Computed values

crystal & symmetry & system & method & distance from the Ta atom to its nearest neighbour, Ga (charge +2) [Å] & distance from the Ta atom to its nearest neighbour, Ga (charge +1) [Å] & distance from the Ta atom to its nearest neighbour, Ga (charge 0) [Å] \\
\hline
ordered Ga$_{0.875}$Al$_{0.125}$As & F$\bar{4}$3m & Ta interstitial defect, an ordered alloy & DD-RSH-CAM & 2.69 & 2.56 & 2.54 \\